Simulation summary

Ru (0001), bare, reaction CoCp2 → C10H9Co* + H* (by C-H scission; CoCp2 = bis(cyclopentadienyl)cobalt) at a full inhibitor layer of bis(dimethylamino)dimethylsilane (bound by SiMe2(NMe2)2 → SiC6H17N2* + ½ H2; 1.9 per nm²), 1.57 nm² supercell
functional: r2SCAN+rVV10
remark: the inhibitors move aside, over an unknown barrier
Bader charge of the reacting Ru atom at the transition state: 0.09 e
Bader charge of the reacting C atom at the transition state: -0.28 e
Bader charge of the reacting H atom at the transition state: -0.04 e